First-principles data

Calculations on an Al–vacancy defect pair (Al_Si–V_C) in 4H-silicon carbide (4H host, defect with charge -2 and Cs point-group symmetry) with HSE06 at r2SCAN's lattice yield a mean distance from Al to 3 C neighbours (for the defect's Al) of 2.068 Å.